HgGa4Sb4Te in R3m | HSE | calculated electronic band gap 0.46 eV
VTe2 in P-3m1, Zr substituting for V, 1 in 9 | PBEsol+DMFT | largest long-lived d-shell local moment in the paramagnetic state 1.403 Bohr magnetons | largest instantaneous d-electron local moment 2.266 Bohr magnetons
TaTiAl<sub>2</sub> in P4/mmm | GGA-PBEsol | atomic volume 16.1 A^3/atom
Ag<sub>2</sub>CuPSe<sub>4</sub> in I-4, silicon atom occupying a phosphorus lattice site, 1 out of 5 | HSE | calculated HOMO-LUMO gap 0.000 eV